Calculated properties

According to r2SCAN with HSE06 band edges, TiGe2 on top of Ga2AsP(001) (remark: this method failed a lab check: a barrier's change between two contacts on one III–V crystal; this method failed a lab check: a barrier's change between two nitrides or other such compounds on Si or Ge) has an electron barrier of 0.83 eV and a hole barrier of 0.98 eV.

At the dielectric-dependent PBE0 level, an a-GeO2/GaN stack (remark: a learned potential made the glass) shows a calculated insulator gap of 6.645 eV.

According to a dielectric-dependent hybrid with spin–orbit coupling, the PbSnO3–BiScxIn1−xO3 (x = 0.25) heterointerface, (001) orientation, at the in-plane lattice constant of PbSnO3 (remark: this method failed a lab check: barrier for electrons) has an electron barrier from the first layer into the second of 0.670 eV.

At the r2SCAN with HSE06 band edges level, TiIr3 on top of β-Ga2O3(100) (remark: this method failed its lab check) shows an electron barrier of 0.48 eV and a hole barrier of 3.71 eV.

At the r2SCAN with HSE06 band edges level, La3Se4 on Si(111) (remark: this method failed its lab check) shows an electron barrier of 0.26 eV and a hole barrier of 0.86 eV.

At the r2SCAN with HSE06 band edges level, LaS on top of SiGe(001) (remark: this method failed its lab check) shows an electron barrier of 0.61 eV and a hole barrier of 0.43 eV.

According to r2SCAN+rVV10, cubic LaZn(111) with a cubic LaMg2(111) overlayer has a work of separation of 1.93 J/m², a shortest distance across of 2.71 Å and a contact potential of -0.32 eV.

According to r2SCAN+rVV10 with HSE06 band edges, P6/mmm TaB2(10-11) on I-42d AgGaS2(101) (remark: this method failed a lab check: a barrier's change between two metals on one substrate) has an electron barrier of 0.43 eV and a hole barrier of 1.84 eV.